## B11 Ta8 (No. 44)
DFT-r2SCAN results
formation energy per atom: -0.80 eV atom⁻¹

## Al7 As8 In1 (No. 216)
r2SCAN+rVV10 results
phononic thermal conductivity κph parallel to the crystallographic a axis at room temperature from the BTE at the r2SCAN level: 35.88 W/m-K
κ_lat,b (300 K, BTE, r2SCAN): 35.88 W/m-K
c-axis lattice thermal conductivity at room temperature from the Boltzmann transport equation with r2SCAN: 35.88 W/m-K
Λ at κ_cum/κL = 0.5 (r2SCAN phonon BTE, 300 K): 209.8 nm
lattice contribution to the thermal conductivity at room temperature (directional average, single isotope per element, r2SCAN + BTE): 35.96 W/m-K
four-phonon contribution to the total scattering rate of heat-carrying phonons at room temperature (BTE, r2SCAN): 12.8 %

## Sc3IrZn2 (P-3m1), (11-20) surface
DFT-r2SCAN results
γ_surf: 1.52 J/m²

## Cd1 S4 Zn3 (No. 121), temperature: 900, bands: hse06, carriers: holes, doping: 19
derived from AMSET without the carriers' screening of phonons (r2SCAN's bands fitted to HSE06's, with spin-orbit coupling), and from the phonons' Boltzmann equation (r2SCAN+rVV10) results
figure of merit zT at 900 K and optimal hole doping, with κl scaled from its 300 K value: 0.408